With r²SCAN, we obtain for Br diffusing interstitially in orthorhombic SiTi (Pnma, No. 62) (kick-out ground state (Br substituting for Si, the Si ejected), highest-energy transition state for diffusion along [010], 2 Si and 4 Ti neighbours of Br, Ti atoms pushed off their sites) a shortest Br-Si distance of 2.19 Å, a shortest Br-Ti distance of 2.25 Å, a distance of Br from the nearest ideal Ti site (a vacated one) of 1.49 Å and a length of Br's hop of 2.55 Å.